Relaxed structures from a DFT study of interstitial H near the interface of HfO2 on Ge(001)

They can include metastable forms and reference structures, such as a clean host or a free molecule. Learned potentials proposed many of the starting structures, and made any amorphous part.

A periodic cell (Ge88H5Hf37O86, charge -1), relaxed in HSE06:
216
Lattice="11.3521 0 0 0 11.3521 0 -0.0988 -0.4446 27.7928" pbc="T T T"
Ge 11.073 8.845 0.415
Ge 0.408 2.485 0.494
Ge 8.179 5.547 0.516
Ge 5.88 7.975 0.496
Ge 2.697 0.076 0.599
Ge 8.746 0.013 0.654
Ge 5.125 3.266 0.657
Ge 3.333 5.048 0.676
Ge 9.852 7.054 1.648
Ge 7.068 9.84 1.708
Ge 4.236 1.397 1.939
Ge 1.313 9.923 1.944
Ge 10.102 1.423 2.046
Ge 1.5 4.117 1.968
Ge 6.956 4.121 2.032
Ge 4.211 6.942 1.958
Ge 11.305 5.628 3.154
Ge 8.51 8.457 3.196
Ge 5.615 11.194 3.232
Ge 2.821 8.501 3.285
Ge 8.519 2.769 3.352
Ge 5.65 5.62 3.444
Ge 2.81 2.69 3.46
Ge 0.024 11.283 3.493
Ge 1.384 7.012 4.63
Ge 7.077 1.262 4.658
Ge 9.958 4.222 4.72
Ge 7.172 7.03 4.689
Ge 9.889 9.812 4.749
Ge 4.243 4.15 4.81
Ge 4.404 9.685 4.813
Ge 1.451 1.305 4.909
Ge 8.488 -0.08 6.133
Ge 5.7 2.699 6.139
Ge 2.768 5.595 6.111
Ge -0.012 8.387 6.123
Ge -0.008 2.78 6.18
Ge 8.536 5.621 6.154
Ge 2.923 11.182 6.15
Ge 6.02 8.098 6.523
Ge 7.087 4.171 7.54
H 6.966 7.102 7.45
Ge 1.403 9.826 7.537
Ge 4.268 1.318 7.586
Ge 9.895 1.345 7.567
Ge 1.409 4.204 7.596
Ge 4.135 6.971 7.596
Ge 9.928 7.03 7.608
Ge 7.139 9.936 7.647
Ge -0.025 -0.113 8.947
Ge 5.676 -0.064 9.035
Ge 2.853 2.769 8.98
Ge 8.5 2.783 8.989
Ge -0.006 5.607 9.015
Ge 5.613 5.558 8.959
Ge 2.755 8.41 9.005
Ge 8.551 8.494 9.04
Ge 1.403 1.315 10.32
Ge 7.062 7.011 10.31
Ge 7.114 1.356 10.428
Ge 9.962 4.163 10.423
Ge 4.226 9.816 10.37
Ge 4.244 4.177 10.461
Ge 1.359 7.021 10.49
Ge 9.981 9.869 10.508
Ge 2.799 -0.093 11.74
Ge 8.528 5.673 11.728
Ge 0.029 2.671 11.809
Ge 5.677 2.737 11.84
Ge 5.629 8.367 11.753
Ge 8.589 0.018 11.878
Ge 2.744 5.551 11.877
Ge 0.014 8.456 11.995
Ge 7.281 4.093 13.108
Ge 7.051 9.902 13.056
Ge 4.152 1.345 13.174
Ge 4.192 6.966 13.232
Ge 1.319 4.127 13.303
Ge 9.887 6.994 13.346
Ge 1.489 9.925 13.346
Ge 10.041 1.341 13.419
Ge 5.906 5.635 14.295
Ge 5.505 -0.197 14.431
Ge 10.801 5.08 14.528
Ge 8.182 8.357 14.537
Ge 9.097 3.289 14.583
Ge 3.188 8.723 14.629
Ge 2.61 2.528 14.682
O 6.764 7.215 14.698
Ge 0.261 0.073 14.907
O 4.391 9.979 15.231
O 1.468 1.332 15.523
H 6.321 0.464 15.56
O 5.861 5.188 16.006
H 11.248 5.332 15.956
O 3.508 2.835 16.127
O 2.592 8.44 16.228
O 7.98 8.806 16.244
O 8.648 3.021 16.275
O 10.888 10.765 16.332
O 2.995 5.616 16.366
O 8.455 5.932 16.677
Hf 6.568 7.107 16.848
O 0.02 7.885 17.006
O 4.951 8.057 17.194
O 4.306 0.532 17.333
Hf 1.82 6.888 17.426
O 8.073 0.489 17.509
O 5.755 3.014 17.506
Hf 7.463 4.173 17.464
Hf 4.007 9.797 17.547
O 2.068 10.638 17.524
Hf 3.958 4.38 17.554
Hf 2.403 1.296 17.712
O 0.244 5.626 17.922
Hf 6.187 1.088 17.959
Hf 0.238 9.688 18.035
O 2.184 3.316 18.116
Hf 9.816 6.693 18.174
Hf 8.158 9.808 18.157
O 6.087 10.278 18.188
O 5.82 5.611 18.354
Hf 9.71 1.537 18.541
O 7.571 7.707 18.523
O 0.472 1.205 18.574
O 9.835 8.604 18.766
O 2.781 5.658 18.897
O 1.851 8.312 18.89
O 9.838 10.881 18.886
O 8.014 2.713 18.971
O 10.432 3.468 18.974
O 8.297 5.251 18.964
Hf 0.883 4.254 19.292
O 3.935 9.873 19.563
O 2.862 1.12 19.751
O 5.724 0.965 19.854
O 4.229 3.758 19.873
Hf 6.755 6.438 19.924
O 0.618 10.216 20.037
O 7.718 10.181 20.13
O 10.213 6.137 20.177
Hf 9.041 4.033 20.466
O 5.945 8.161 20.518
O 10.042 1.378 20.616
Hf 5.715 10.239 20.568
Hf 0.979 0.847 20.654
Hf 2.405 9.102 20.742
O 1.227 2.867 20.83
Hf 4.411 2.085 20.899
Hf 3.384 5.434 20.85
O 1.228 5.436 21.006
Hf 9.522 10.437 20.997
O 7.821 5.442 21.327
O 3.33 7.357 21.337
O 5.347 5.786 21.469
O 10.436 3.921 21.918
Hf 10.972 6.751 21.933
O 9.528 8.603 21.903
O 8.045 3.035 22.047
O 4.168 9.557 22.026
O 2.011 10.842 21.987
O 0.885 8.329 22.121
O 5.418 0.327 22.218
O 10.913 -0.116 22.35
O 8.357 0.169 22.372
Hf 5.149 7.768 22.401
O 3.205 1.752 22.476
O 5.329 3.145 22.501
O 3.027 4.39 22.529
Hf 1.002 3.898 22.625
O 6.742 9.231 22.726
Hf 9.657 1.875 22.756
Hf 6.751 4.511 22.764
Hf 3.639 -0.118 23.294
O 0.336 2.074 23.409
O 9.533 6.454 23.353
O 6.755 6.716 23.363
Hf 0.601 9.886 23.44
O 0.642 5.732 23.511
Hf 8.376 8.213 23.64
Hf 6.786 -0.19 23.744
Hf 3.846 3.216 23.973
O 4.599 7.508 24.329
O 2.438 9.867 24.291
O 9.515 3.409 24.425
O 10.333 9.072 24.425
O 9.322 0.985 24.624
O 4.996 10.445 24.618
O 1.864 3.702 24.664
O 7.363 4.586 24.712
O 6.749 1.616 24.762
O 4.872 4.743 24.764
O 3.102 1.41 24.912
O 7.98 9.902 24.88
O 0.302 -0.143 25.127
Hf 9.345 5.39 25.062
Hf 1.126 1.727 25.248
Hf 6.075 6.32 25.286
Hf 1.441 5.735 25.445
O 8.116 7.024 25.449
Hf 3.666 8.875 25.569
Hf 9.726 10.629 25.588
Hf 8.281 2.411 25.664
O 2.181 7.528 25.683
O 10.984 5.743 26.138
O 11.176 2.464 26.66
O 5.225 7.82 26.653
O 8.615 4.135 26.935
O 2.565 4.962 26.925
H 0.283 8.044 26.886
O 8.512 0.589 26.987
H 5.493 2.432 27.032
O 3.363 9.97 27.225
O 1.562 0.896 27.584
O 6.708 6.083 27.602
O 9.844 9.77 27.573

A periodic cell (Ge88H5Hf37O86, net moment 1 μB), relaxed in HSE06:
216
Lattice="11.3521 0 0 0 11.3521 0 -0.0988 -0.4446 27.7928" pbc="T T T"
Ge 11.079 8.845 0.415
Ge 0.431 2.482 0.494
Ge 8.191 5.547 0.518
Ge 5.892 7.976 0.489
Ge 2.718 0.065 0.6
Ge 8.764 0.022 0.652
Ge 5.147 3.27 0.675
Ge 3.342 5.045 0.675
Ge 9.847 7.06 1.656
Ge 7.104 9.821 1.704
Ge 4.238 1.405 1.946
Ge 1.323 9.928 1.946
Ge 10.121 1.432 2.043
Ge 1.515 4.116 1.971
Ge 6.976 4.131 2.049
Ge 4.248 6.927 1.963
Ge 11.315 5.638 3.133
Ge 8.508 8.442 3.233
Ge 5.696 11.242 3.192
Ge 2.789 8.438 3.256
Ge 8.533 2.767 3.352
Ge 2.828 2.706 3.474
Ge 5.675 5.622 3.475
Ge 0.033 11.289 3.494
Ge 1.372 6.99 4.65
Ge 7.109 1.267 4.682
Ge 9.955 4.251 4.698
Ge 9.896 9.822 4.749
Ge 4.25 9.873 4.669
Ge 4.259 4.164 4.835
Ge 7.118 7.081 4.77
Ge 1.437 1.338 4.904
Ge 5.732 2.71 6.142
Ge 2.791 5.623 6.131
Ge -0.007 8.401 6.115
Ge 5.668 8.497 6.141
Ge 2.888 -0.1 6.215
Ge 8.498 -0.096 6.15
Ge -0.014 2.817 6.191
Ge 8.56 5.661 6.15
Ge 7.189 4.145 7.517
Ge 4.178 7.102 7.518
Ge 4.311 1.344 7.617
Ge 9.908 1.344 7.564
Ge 1.432 4.217 7.607
Ge 9.959 7.037 7.612
Ge 1.4 9.819 7.552
Ge 7.094 9.874 7.593
H 4.564 4.413 7.778
Ge 5.45 5.41 8.779
Ge 11.316 -0.121 8.946
Ge 5.695 -0.092 9.033
Ge 2.847 2.764 9.009
Ge 8.541 2.771 9.011
Ge 0.004 5.602 9.024
Ge 2.774 8.43 9.011
Ge 8.51 8.452 9.005
Ge 1.391 1.296 10.328
Ge 7.027 6.956 10.268
Ge 7.112 1.355 10.419
Ge 9.982 4.157 10.439
Ge 4.222 9.831 10.385
Ge 4.197 4.179 10.517
Ge 1.366 7.026 10.483
Ge 9.937 9.864 10.478
Ge 8.513 5.653 11.71
Ge 5.607 8.337 11.728
Ge 2.788 -0.096 11.755
Ge 0.031 2.658 11.822
Ge 5.676 2.737 11.84
Ge 8.57 0.012 11.876
Ge 2.716 5.567 11.915
Ge -0.011 8.453 11.966
Ge 7.038 9.875 13.035
Ge 7.277 4.084 13.108
Ge 4.148 1.348 13.174
Ge 4.189 6.963 13.248
Ge 1.304 4.121 13.322
Ge 9.872 6.988 13.329
Ge 1.467 9.91 13.339
Ge 10.034 1.327 13.422
Ge 5.903 5.626 14.297
Ge 5.496 -0.212 14.415
Ge 10.777 5.076 14.53
Ge 8.176 8.349 14.533
Ge 9.085 3.276 14.583
Ge 3.173 8.719 14.631
Ge 2.606 2.525 14.689
O 6.763 7.205 14.689
Ge 0.257 0.064 14.91
O 4.362 9.99 15.215
H 6.333 0.43 15.538
O 1.465 1.323 15.515
O 5.858 5.18 16.003
H 11.222 5.347 15.955
O 3.505 2.829 16.13
O 2.579 8.438 16.227
O 7.98 8.803 16.235
O 8.634 3.012 16.269
O 10.883 10.758 16.332
O 2.991 5.614 16.365
O 8.452 5.927 16.672
Hf 6.565 7.102 16.846
O 0.01 7.881 17.009
O 4.953 8.068 17.164
O 4.308 0.528 17.329
Hf 1.813 6.884 17.427
O 8.069 0.485 17.506
O 5.75 3.013 17.509
Hf 7.458 4.169 17.466
Hf 4.006 9.8 17.549
O 2.065 10.636 17.526
Hf 3.951 4.378 17.558
Hf 2.401 1.293 17.72
O 0.238 5.618 17.912
Hf 6.188 1.088 17.961
Hf 0.235 9.684 18.041
O 2.178 3.313 18.116
Hf 9.813 6.691 18.173
Hf 8.155 9.805 18.157
O 6.085 10.275 18.193
O 5.816 5.614 18.35
Hf 9.709 1.532 18.541
O 7.566 7.705 18.517
O 0.471 1.199 18.575
O 9.831 8.6 18.775
O 2.774 5.657 18.897
O 1.842 8.308 18.893
O 9.837 10.877 18.879
O 8.011 2.709 18.968
O 10.429 3.463 18.972
O 8.293 5.249 18.963
Hf 0.878 4.254 19.293
O 3.933 9.865 19.562
O 2.862 1.115 19.751
O 5.724 0.963 19.855
O 4.226 3.757 19.868
Hf 6.754 6.435 19.924
O 0.606 10.212 20.045
O 7.721 10.178 20.13
O 10.215 6.129 20.173
Hf 9.04 4.03 20.465
O 5.949 8.158 20.52
O 10.044 1.371 20.615
Hf 5.716 10.235 20.564
Hf 0.979 0.845 20.657
Hf 2.403 9.097 20.744
O 1.23 2.866 20.828
Hf 3.383 5.432 20.85
Hf 4.411 2.085 20.895
O 1.227 5.436 21.01
Hf 9.53 10.426 20.991
O 7.819 5.436 21.328
O 3.331 7.355 21.339
O 5.347 5.783 21.468
O 10.437 3.918 21.914
Hf 10.97 6.751 21.93
O 9.532 8.596 21.905
O 4.169 9.552 22.027
O 2.011 10.838 21.989
O 8.049 3.029 22.053
O 0.886 8.326 22.127
O 5.422 0.319 22.218
O 10.91 -0.119 22.354
O 8.36 0.159 22.372
Hf 5.152 7.763 22.401
O 3.21 1.747 22.476
O 5.332 3.143 22.491
O 3.029 4.388 22.528
Hf 1.003 3.899 22.622
Hf 9.662 1.865 22.748
O 6.745 9.222 22.733
Hf 6.754 4.504 22.766
Hf 3.643 -0.124 23.29
O 0.344 2.07 23.399
O 9.533 6.453 23.352
O 6.758 6.704 23.368
Hf 0.601 9.884 23.442
O 0.636 5.731 23.519
Hf 8.38 8.213 23.643
Hf 6.791 -0.192 23.74
Hf 3.851 3.21 23.965
O 4.603 7.502 24.334
O 2.437 9.869 24.299
O 9.539 3.412 24.429
O 10.332 9.075 24.43
O 9.307 0.993 24.623
O 4.996 10.438 24.619
O 1.87 3.704 24.664
O 7.381 4.561 24.722
O 6.734 1.619 24.755
O 4.892 4.733 24.753
O 3.105 1.409 24.912
O 7.98 9.9 24.887
O 0.299 -0.136 25.128
Hf 9.364 5.391 25.058
Hf 1.132 1.731 25.233
Hf 6.082 6.313 25.282
Hf 1.447 5.737 25.442
O 8.12 7.013 25.455
Hf 8.263 2.438 25.639
Hf 3.675 8.876 25.562
Hf 9.722 10.639 25.583
O 2.184 7.53 25.689
O 10.995 5.749 26.15
O 11.211 2.475 26.667
O 5.236 7.815 26.654
O 8.627 4.13 26.948
O 2.591 4.969 26.925
H 0.307 8.038 26.898
O 8.514 0.589 26.991
H 5.516 2.429 27.053
O 3.394 9.955 27.243
O 1.577 0.88 27.602
O 6.713 6.077 27.618
O 9.865 9.776 27.582

A periodic cell (Ge176H9Hf74O172, charge +1), relaxed in HSE06:
431
Lattice="11.3521 11.3521 0 -11.3521 11.3521 0 -0.0988 -0.4446 27.7928" pbc="T T T"
Ge -0.289 8.84 0.394
Ge -0.277 20.191 0.404
Ge 0.421 2.471 0.49
Ge -3.165 5.551 0.509
Ge -5.462 7.984 0.485
Ge 5.898 7.986 0.484
Ge 0.416 13.832 0.487
Ge -3.154 16.905 0.514
Ge -8.642 11.408 0.598
Ge -2.605 11.368 0.643
Ge 2.708 11.416 0.589
Ge 8.759 11.364 0.646
Ge 3.339 5.036 0.667
Ge -6.214 14.619 0.662
Ge 5.139 14.632 0.653
Ge 3.339 16.398 0.668
Ge -1.519 7.066 1.64
Ge -4.252 9.821 1.709
Ge 7.108 9.819 1.709
Ge -1.5 18.412 1.655
Ge 4.249 6.929 1.94
Ge 1.303 9.93 1.925
Ge -7.12 12.748 1.933
Ge 4.229 12.761 1.915
Ge 1.314 21.274 1.94
Ge -1.24 1.415 2.04
Ge 1.509 4.105 1.958
Ge -1.245 12.769 2.035
Ge -4.378 15.484 2.03
Ge 1.508 15.46 1.956
Ge 6.97 15.487 2.033
Ge 4.253 18.279 1.951
Ge -0.066 5.623 3.112
Ge -0.035 16.983 3.141
Ge -2.851 8.435 3.233
Ge 2.783 8.439 3.224
Ge -5.665 11.242 3.202
Ge 5.695 11.266 3.176
Ge -2.839 19.788 3.237
Ge 2.792 19.785 3.245
Ge -2.829 2.767 3.338
Ge -2.829 14.121 3.34
Ge -5.683 5.619 3.463
Ge -11.325 11.277 3.491
Ge 0.021 11.279 3.486
Ge -8.536 14.041 3.46
Ge 2.819 14.046 3.452
Ge -5.684 16.973 3.451
Ge 1.332 7.009 4.601
Ge 4.232 9.895 4.622
Ge -1.422 4.249 4.694
Ge -1.47 9.823 4.743
Ge -7.103 9.852 4.666
Ge -4.244 12.629 4.683
Ge 7.108 12.631 4.684
Ge -1.416 15.6 4.692
Ge 1.384 18.342 4.65
Ge -4.241 7.071 4.764
Ge 7.114 7.06 4.755
Ge -7.1 15.509 4.796
Ge 4.243 15.506 4.802
Ge -1.456 21.169 4.753
Ge -9.921 12.676 4.899
Ge 1.425 12.685 4.886
Ge 2.716 5.579 6.052
Ge -0.027 8.395 6.117
Ge 5.682 8.536 6.083
Ge -5.66 14.052 6.139
Ge 5.704 14.066 6.133
Ge 2.795 16.952 6.127
Ge -0.004 19.745 6.121
Ge -0.032 2.804 6.175
Ge -2.83 5.635 6.162
Ge -5.699 8.464 6.15
Ge -8.471 11.227 6.205
Ge 2.879 11.246 6.198
Ge -2.867 11.253 6.157
Ge 8.495 11.258 6.152
Ge -0.027 14.163 6.178
Ge -2.812 16.997 6.167
Ge 3.972 7.263 7.304
Ge -4.253 4.165 7.542
Ge -7.14 7.019 7.54
Ge 1.388 9.821 7.537
Ge -4.173 15.444 7.517
Ge -1.452 1.347 7.569
Ge 1.403 4.21 7.597
Ge -1.414 7.022 7.603
Ge -9.94 9.798 7.559
Ge -4.27 9.859 7.586
Ge 7.086 9.879 7.594
Ge -7.048 12.663 7.605
Ge -1.433 12.68 7.557
Ge 4.3 12.684 7.596
Ge 1.419 15.559 7.589
Ge -1.389 18.371 7.608
H 4.928 6.18 8.123
Ge -0.012 -0.109 8.948
Ge -5.712 5.581 8.935
Ge -2.84 2.784 8.997
Ge 2.851 2.757 8.967
Ge -0.011 5.6 9.023
Ge -8.55 8.397 9.007
Ge -2.828 8.467 9.008
Ge 2.747 8.451 9.047
Ge 8.547 8.477 8.992
Ge -5.654 11.249 9.037
Ge -0.016 11.244 8.958
Ge 5.695 11.273 9.03
Ge -2.793 14.094 9.02
Ge 2.855 14.121 8.979
Ge 0.016 16.951 9.029
Ge -5.462 16.689 9.184
Ge 1.408 1.315 10.33
Ge -4.284 7.007 10.32
Ge 1.418 12.666 10.328
Ge -1.385 4.157 10.433
Ge 7.133 7.05 10.381
Ge -7.121 9.82 10.386
Ge 4.245 9.839 10.389
Ge -4.225 12.682 10.423
Ge 7.121 12.706 10.42
Ge -1.358 15.508 10.437
Ge 4.241 15.557 10.432
Ge 4.21 4.133 10.504
Ge 1.357 7.007 10.486
Ge -1.394 9.864 10.476
Ge 9.961 9.878 10.48
Ge 1.379 18.377 10.483
Ge -2.819 5.668 11.735
Ge 0.036 2.67 11.818
Ge -5.717 8.368 11.761
Ge 5.625 8.374 11.777
Ge -8.55 11.261 11.755
Ge 2.802 11.264 11.762
Ge 0.051 14.016 11.827
Ge 5.677 14.103 11.811
Ge -2.777 17.01 11.769
Ge 2.747 5.574 11.905
Ge -2.764 11.354 11.889
Ge 8.58 11.367 11.88
Ge -5.656 14.057 11.852
Ge 2.755 16.918 11.885
Ge 0.003 8.454 11.978
Ge 0.011 19.81 11.974
Ge -4.075 4.086 13.101
Ge -4.297 9.893 13.069
Ge 7.057 9.902 13.072
Ge -4.063 15.431 13.113
Ge -7.15 6.972 13.244
Ge -7.193 12.692 13.188
Ge 4.167 12.717 13.166
Ge 1.323 4.127 13.309
Ge -1.457 6.992 13.347
Ge 4.201 6.972 13.261
Ge -9.878 9.925 13.34
Ge 1.471 9.921 13.338
Ge 1.34 15.482 13.307
Ge -1.313 1.338 13.415
Ge -1.309 12.688 13.416
Ge -1.428 18.352 13.374
Ge -5.439 5.633 14.299
Ge -5.431 16.983 14.3
Ge -5.842 11.149 14.441
Ge 5.506 11.166 14.432
Ge -0.548 5.081 14.537
Ge -3.16 8.351 14.55
Ge -0.525 16.428 14.547
Ge -2.264 3.288 14.578
Ge 8.197 8.354 14.551
Ge -8.172 8.726 14.635
Ge 3.176 8.736 14.64
Ge -2.246 14.64 14.59
Ge 2.614 2.53 14.694
O -4.572 7.206 14.693
O 6.788 7.204 14.687
Ge 2.62 13.88 14.692
Ge 0.262 0.076 14.916
Ge 0.264 11.428 14.915
O -6.978 9.991 15.22
O 4.364 10.01 15.21
O 1.472 1.333 15.517
O 1.477 12.68 15.512
H -5.02 11.806 15.563
H 6.327 11.817 15.558
O -5.485 5.183 16.001
H -0.097 5.329 15.965
O -5.481 16.535 16
H -0.077 16.663 15.979
O -7.831 14.195 16.123
O 3.518 14.187 16.128
O 2.586 8.443 16.231
O -3.36 8.801 16.247
O 7.992 8.803 16.247
O 2.585 19.791 16.226
O -2.717 3.015 16.257
O -0.461 10.764 16.33
O 10.888 10.766 16.332
O -2.703 14.365 16.269
O 3 5.623 16.369
O 2.998 16.969 16.368
O -2.892 5.928 16.672
O -2.888 17.279 16.672
Hf -4.783 7.102 16.853
Hf 6.573 7.102 16.851
O 0.014 7.886 17.008
O 0.017 19.236 17.008
O 4.969 8.087 17.142
O -6.392 8.074 17.162
O -7.041 11.886 17.338
O 4.315 11.889 17.341
Hf 1.813 6.886 17.431
Hf 1.818 18.237 17.43
Hf -3.89 4.169 17.464
O -9.282 10.636 17.524
O 2.072 10.638 17.529
O -3.278 11.838 17.509
O 8.077 11.835 17.51
O -5.596 14.369 17.51
O 5.754 14.369 17.511
Hf -3.887 15.52 17.466
Hf 3.954 4.38 17.563
Hf -7.339 9.804 17.559
Hf 4.017 9.811 17.558
Hf 3.956 15.732 17.564
Hf -8.948 12.642 17.738
Hf 2.407 12.644 17.735
O 0.239 5.62 17.913
O 0.243 16.972 17.916
Hf 0.239 9.685 18.046
Hf -5.158 12.445 17.973
Hf 6.2 12.449 17.978
Hf 0.241 21.036 18.046
O 2.179 3.314 18.11
O 2.181 14.667 18.113
Hf -1.539 6.691 18.177
Hf -3.194 9.806 18.164
Hf 8.159 9.805 18.167
O -5.263 10.28 18.194
O 6.089 10.283 18.201
Hf -1.535 18.041 18.177
O -5.536 5.617 18.348
O 5.815 5.621 18.346
Hf -1.638 1.528 18.548
O -3.782 7.703 18.523
O 7.567 7.705 18.523
Hf -1.638 12.884 18.544
O 0.473 1.197 18.582
O 0.474 12.552 18.58
O -1.516 8.6 18.781
O -1.516 19.95 18.775
O 2.773 5.657 18.899
O 1.841 8.309 18.897
O -1.511 10.876 18.88
O 9.841 10.874 18.89
O 2.776 17.009 18.901
O 1.849 19.664 18.892
O -0.923 3.462 18.972
O -3.061 5.247 18.963
O -3.34 14.059 18.966
O 8.01 14.055 18.962
O -0.922 14.816 18.972
O -3.061 16.601 18.964
Hf 0.878 4.253 19.293
Hf 0.88 15.605 19.295
O -7.414 9.868 19.569
O 3.936 9.863 19.568
O -8.489 12.465 19.76
O 2.863 12.465 19.759
Hf -4.599 6.434 19.927
O -5.625 12.316 19.865
O 5.727 12.317 19.868
O -7.127 15.108 19.868
O 4.226 15.108 19.871
Hf -4.599 17.786 19.927
O 0.61 10.213 20.048
O 0.62 21.566 20.045
O -3.63 10.176 20.133
O 7.72 10.175 20.137
O -1.139 6.125 20.174
O -1.138 17.479 20.175
Hf -2.312 4.031 20.465
O -5.405 8.157 20.521
O 5.947 8.158 20.523
Hf -2.312 15.383 20.465
O -1.308 1.373 20.621
Hf -5.632 10.235 20.576
Hf 5.716 10.235 20.575
O -1.306 12.723 20.617
Hf 0.976 0.844 20.671
Hf -8.946 9.098 20.748
Hf 2.402 9.096 20.75
Hf 0.977 12.197 20.668
O 1.232 2.867 20.827
O 1.233 14.219 20.829
Hf 3.382 5.431 20.852
Hf -6.94 13.437 20.901
Hf 4.411 13.438 20.903
Hf 3.383 16.784 20.854
O 1.225 5.435 21.011
Hf -1.822 10.424 20.994
Hf 9.525 10.427 21.001
O 1.226 16.787 21.012
O -3.532 5.436 21.329
O 3.33 7.353 21.341
O -3.533 16.788 21.329
O 3.331 18.706 21.341
O -6.005 5.782 21.47
O 5.346 5.781 21.469
O -0.917 3.917 21.914
Hf -0.385 6.75 21.93
O -1.822 8.594 21.907
O -0.916 15.266 21.913
Hf -0.383 18.103 21.93
O -1.823 19.947 21.908
O -7.186 9.552 22.033
O 4.165 9.55 22.033
O -9.342 10.837 21.997
O 2.009 10.837 21.996
O -3.306 3.028 22.051
O 0.885 8.325 22.129
O -3.305 14.379 22.051
O 0.886 19.677 22.128
O -5.933 11.672 22.224
O 5.418 11.67 22.227
Hf -6.203 7.762 22.403
Hf 5.149 7.761 22.403
O -0.444 11.23 22.356
O 10.91 11.229 22.356
O -2.995 11.51 22.371
O 8.356 11.512 22.377
O 3.028 4.389 22.532
O -8.144 13.1 22.48
O 3.207 13.1 22.482
O -6.023 14.496 22.494
O 5.33 14.495 22.498
O 3.027 15.741 22.534
Hf 1.002 3.899 22.621
Hf 1.001 15.25 22.622
Hf -1.694 1.868 22.75
O -4.611 9.224 22.73
O 6.741 9.221 22.735
Hf -1.693 13.217 22.746
Hf -4.599 4.504 22.766
Hf -4.598 15.854 22.765
Hf -7.711 11.229 23.296
Hf 3.638 11.228 23.297
O 0.343 2.066 23.393
O -1.823 6.454 23.351
O -4.596 6.704 23.371
O 6.756 6.7 23.371
Hf 0.597 9.882 23.446
O 0.342 13.418 23.395
O -1.823 17.805 23.35
Hf 0.601 21.232 23.446
O 0.63 5.729 23.52
O 0.628 17.081 23.52
Hf -2.976 8.213 23.643
Hf 8.377 8.212 23.645
Hf -4.563 11.163 23.743
Hf 6.785 11.159 23.747
Hf -7.503 14.561 23.97
Hf 3.848 14.562 23.972
O -6.754 7.497 24.335
O 4.598 7.495 24.335
O -8.918 9.871 24.305
O 2.432 9.869 24.306
O -1.814 3.412 24.426
O -1.026 9.075 24.432
O -1.813 14.765 24.425
O -1.024 20.424 24.432
O -6.358 10.436 24.623
O 4.992 10.434 24.624
O -2.06 12.346 24.62
O 9.302 12.346 24.625
O 1.864 3.701 24.663
O -3.971 4.558 24.722
O 1.863 15.054 24.665
O -3.97 15.906 24.724
O 4.89 4.73 24.763
O -4.631 12.976 24.754
O 6.727 12.971 24.759
O 4.889 16.083 24.763
O -3.38 9.897 24.887
O 7.975 9.897 24.889
O -8.252 12.76 24.916
O 3.1 12.76 24.917
Hf -1.989 5.392 25.055
O -11.057 11.215 25.128
O 0.291 11.217 25.128
Hf -1.986 16.744 25.054
Hf 1.127 1.73 25.229
Hf 1.126 13.083 25.231
Hf -5.273 6.311 25.283
Hf 6.08 6.309 25.282
Hf 1.441 5.734 25.441
Hf 1.442 17.09 25.44
O -3.234 7.009 25.458
O -3.233 18.36 25.457
Hf -7.68 8.874 25.56
Hf 3.671 8.872 25.56
Hf -1.638 10.643 25.579
Hf 9.719 10.639 25.581
Hf -3.099 13.8 25.631
Hf 8.258 13.794 25.636
O 2.18 7.525 25.692
O 2.177 18.883 25.689
O -0.361 5.748 26.153
O -0.361 17.103 26.153
O -6.113 7.822 26.65
O -0.152 2.464 26.665
O 5.242 7.82 26.65
O -0.158 13.821 26.662
O -2.727 4.129 26.948
O 2.583 4.959 26.921
H 0.297 8.035 26.88
O -2.725 15.483 26.949
O 2.583 16.32 26.921
H 0.314 19.383 26.893
O -2.851 11.941 26.989
O 8.508 11.936 26.993
H -5.847 13.779 27.041
H 5.507 13.793 27.032
O 3.39 9.941 27.249
O -7.959 9.94 27.252
O -4.65 6.075 27.62
O -1.502 9.773 27.576
O 9.861 9.77 27.579
O -9.779 12.227 27.604
O 1.57 12.236 27.596
O -4.64 17.43 27.626
